ordered MgGe0.5Si0.5O3 in R3 | WC (remark: doubtful: it includes the strain energy of another functional's geometry) | formation energy from the elements: -2.50 eV atom⁻¹
BiSbSe3 in R3m, sheet, 1 layer | PET-MAD-S 1.6+D3(BJ) (machine-learned potential) | formation energy from the elements: -0.30 eV atom⁻¹
HfSnGeSi3N8 in Pm | PET-OMAD-S (machine-learned potential) | formation energy from the elements: -0.81 eV atom⁻¹
MgO3Zr in R-3 | PBEsol (remark: doubtful: it includes the strain energy of another functional's geometry) | formation energy from the elements: -3.17 eV atom⁻¹
MnS in Fm-3m | LDA (remark: doubtful) | formation energy from the elements: -0.41 eV atom⁻¹; vs experiment: MnS (cubic): formation enthalpy = -214.2 kJ/mol, or -1.11 eV/atom (298 K)
AgLi2P in P6_3/mmc | PET-OMAD-S (machine-learned potential) | formation energy from the elements: -0.51 eV atom⁻¹
TiMoTe4 in Pmn21, sheet, 1 layer | r²SCAN+D3(BJ) | formation energy from the elements: -0.32 eV atom⁻¹
Co2Si2Th in I4/mmm | r²SCAN (remark: doubtful: it includes the strain energy of another functional's geometry) | formation energy from the elements: -0.75 eV atom⁻¹
Sc3CuAu2Si3 in Amm2 | PBE | formation energy from the elements: -0.74 eV atom⁻¹
ordered Mo0.5W0.5Te2 in C2/m, isolated sheet, 1L | rVV10 | formation energy from the elements: 0.03 eV atom⁻¹
GeSiW in C2/m | PBE (remark: doubtful: it includes the strain energy of another functional's geometry) | formation energy from the elements: -0.06 eV atom⁻¹
Pb4Se5Sn in R-3m | PBE (remark: doubtful: it includes the strain energy of another functional's geometry) | formation energy from the elements: -0.54 eV atom⁻¹
WMoS2Se2 in Cm, sheet, 1 layer | MACE-MPA-0+D3(BJ) (machine-learned potential) | formation energy from the elements: -0.71 eV atom⁻¹
ordered Cd0.75Zn0.25Te0.5Se0.5 in Cmm2 | MACE-MPA-0+D3(BJ) (machine-learned potential) | formation energy from the elements: -0.46 eV atom⁻¹
CCoIr3 in P4/mmm | LDA | formation energy from the elements: 0.51 eV atom⁻¹
ordered Si0.5Ge0.5 in R-3m | PBEsol (remark: doubtful: it includes the strain energy of another functional's geometry) | formation energy from the elements: 0.02 eV atom⁻¹